Within ωB97M-V//ωB97X-D3(BJ), gaseous InCl3 (name: indium trichloride) (remark: not checked against measurements) is found to have a vertical ionization energy of 11.90 eV, an adiabatic ionization energy of 11.01 eV, a vertical electron affinity of 1.07 eV, an adiabatic electron affinity of 2.43 eV and an anion vertical detachment energy of 3.48 eV.
gaseous (CH2SiH2)2 (name: 1,3-disilacyclobutane) was studied in r2SCAN-D4//ωB97X-D3(BJ) (remark: this method's mean absolute error is over its lab check's limit), where its vertical ionization energy equals 9.44 eV.
gaseous Zr(NEtMe)4 (name: tetrakis(ethylmethylamido)zirconium (TEMAZ)) was studied in r2SCAN-D4//ωB97X-D3(BJ) (remark: not checked against measurements), where its vertical ionization energy equals 6.57 eV and its adiabatic ionization energy equals 6.38 eV.
gaseous SH(OiPr) (name: hydrido(isopropoxo)sulfur) was studied in ωB97M-V//ωB97X-D3(BJ) (remark: not checked against measurements), where its vertical ionization energy equals 9.32 eV and its adiabatic electron affinity equals 0.25 eV.
gaseous NiF2 (name: nickel difluoride) was studied in r2SCAN-D4//ωB97X-D3(BJ) (remark: not checked against measurements), where its vertical ionization energy equals 11.78 eV, its adiabatic ionization energy equals 11.67 eV, its vertical electron affinity equals 2.04 eV, its adiabatic electron affinity equals 2.08 eV and its anion vertical detachment energy equals 2.34 eV.
Within PBE0-D3(BJ)//ωB97X-D3(BJ), gaseous BF3(thf) (name: trifluoro(tetrahydrofuran)boron) (remark: not checked against measurements) is found to have a vertical ionization energy of 11.35 eV and an adiabatic ionization energy (the cation is in loosely held pieces) of 9.57 eV.
gaseous SiH(OMe)2 (name: hydridodimethoxosilicon) was studied in B2GP-PLYP-D3(BJ)//ωB97X-D3(BJ) (remark: not checked against measurements), where its vertical ionization energy equals 7.64 eV, its adiabatic ionization energy equals 6.26 eV, its vertical electron affinity equals 0.30 eV, its adiabatic electron affinity equals 1.15 eV and its anion vertical detachment energy equals 1.90 eV.
Within PBE0-D3(BJ)//ωB97X-D3(BJ), gaseous MnI(CO) (name: carbonyliodomanganese) (remark: not checked against measurements) is found to have a vertical ionization energy of 7.56 eV, an adiabatic ionization energy of 7.16 eV and an adiabatic electron affinity of 1.37 eV.
Within CCSD(T)//ωB97X-D3(BJ), gaseous TeMe(NHMe) (name: methyl(methylamido)tellurium) (remark: not checked against measurements) is found to have a vertical ionization energy of 8.00 eV and an adiabatic ionization energy of 7.40 eV.
gaseous Ru(PF3)3 (name: tris(trifluorophosphine)ruthenium) was studied in B2GP-PLYP-D3(BJ)//ωB97X-D3(BJ) (remark: not checked against measurements; a ground state's spin is unsure), where its vertical ionization energy equals 8.80 eV, its adiabatic ionization energy equals 7.66 eV, its vertical electron affinity equals 2.06 eV and its adiabatic electron affinity equals 2.65 eV.
gaseous LiMe (name: methyllithium) was studied in ωB97M-V//ωB97X-D3(BJ) (remark: not checked against measurements), where its vertical ionization energy equals 7.60 eV, its adiabatic ionization energy equals 6.89 eV and its vertical electron affinity equals 0.13 eV.
Within r2SCAN-D4//ωB97X-D3(BJ), gaseous Ir(CO) (name: carbonyliridium) (remark: not checked against measurements) is found to have a vertical ionization energy of 8.72 eV and an adiabatic ionization energy of 8.73 eV.
gaseous SnCl(OH) (name: chloro(hydroxo)tin) was studied in r2SCAN-D4//ωB97X-D3(BJ) (remark: not checked against measurements), where its vertical ionization energy equals 10.02 eV, its adiabatic ionization energy equals 9.61 eV, its vertical electron affinity equals 0.89 eV, its adiabatic electron affinity equals 1.13 eV and its anion vertical detachment energy equals 1.24 eV.
Within B2GP-PLYP-D3(BJ)//ωB97X-D3(BJ), gaseous AlCl(OSiH3) (name: chloro(siloxo)aluminium) (remark: not checked against measurements) is found to have a vertical ionization energy of 8.55 eV, an adiabatic ionization energy of 7.41 eV, a vertical electron affinity of 1.51 eV, an adiabatic electron affinity of 2.04 eV and an anion vertical detachment energy of 2.65 eV.
gaseous PFCl2 (name: dichlorofluorophosphine) was studied in B2GP-PLYP-D3(BJ)//ωB97X-D3(BJ), where its vertical ionization energy equals 10.77 eV.
gaseous BaH (name: barium monohydride) was studied in ωB97M-V//ωB97X-D3(BJ) (remark: not checked against measurements), where its vertical ionization energy equals 4.68 eV, its adiabatic ionization energy equals 4.66 eV, its vertical electron affinity equals 0.73 eV, its adiabatic electron affinity equals 0.77 eV and its anion vertical detachment energy equals 0.78 eV.
gaseous SnHF2 (name: difluorohydridotin) was studied in CCSD(T)//ωB97X-D3(BJ) (remark: not checked against measurements), where its vertical ionization energy equals 9.98 eV, its adiabatic ionization energy equals 8.91 eV, its vertical electron affinity equals 2.50 eV, its adiabatic electron affinity equals 3.03 eV and its anion vertical detachment energy equals 3.41 eV.
Within B2GP-PLYP-D3(BJ)//ωB97X-D3(BJ), gaseous TeF2 (name: tellurium difluoride) (remark: not checked against measurements) is found to have a vertical ionization energy of 9.26 eV, an adiabatic ionization energy of 9.19 eV, a vertical electron affinity of 0.68 eV and an anion vertical detachment energy of 3.06 eV.
Within r2SCAN-D4//ωB97X-D3(BJ), gaseous CuI (name: copper monoiodide) (remark: includes a large, rough spin-orbit shift) is found to have a vertical ionization energy of 8.72 eV.
Within B2GP-PLYP-D3(BJ)//ωB97X-D3(BJ), gaseous HOCH2CH2OH (name: ethylene glycol) is found to have a vertical ionization energy of 10.66 eV and an adiabatic ionization energy of 9.54 eV.
Within CCSD(T)//ωB97X-D3(BJ), gaseous SnF2Cl (name: chlorodifluorotin) (remark: not checked against measurements) is found to have a vertical ionization energy of 10.50 eV, an adiabatic ionization energy of 9.49 eV, a vertical electron affinity of 3.49 eV, an adiabatic electron affinity of 4.16 eV and an anion vertical detachment energy of 4.68 eV.
gaseous BCl2(StBu) (name: (tert-butanethiolato)dichloroborane) was studied in r2SCAN-D4//ωB97X-D3(BJ) (remark: not checked against measurements), where its vertical ionization energy equals 9.36 eV, its adiabatic ionization energy equals 8.90 eV, its adiabatic electron affinity equals 0.45 eV and its anion vertical detachment energy equals 1.51 eV.
gaseous WF2(NH2) (name: amidodifluorotungsten) was studied in CCSD(T)//ωB97X-D3(BJ) (remark: not checked against measurements; a ground state's spin is unsure), where its vertical ionization energy equals 7.87 eV, its adiabatic ionization energy equals 7.83 eV, its vertical electron affinity equals 0.53 eV and its adiabatic electron affinity equals 0.85 eV.
gaseous BF3(py) (name: trifluoro(pyridine)boron) was studied in B2GP-PLYP-D3(BJ)//ωB97X-D3(BJ) (remark: not checked against measurements), where its vertical ionization energy equals 10.97 eV, its adiabatic ionization energy (the cation is in loosely held pieces) equals 9.98 eV, its vertical electron affinity equals 0.40 eV, its adiabatic electron affinity equals 0.82 eV and its anion vertical detachment energy equals 1.07 eV.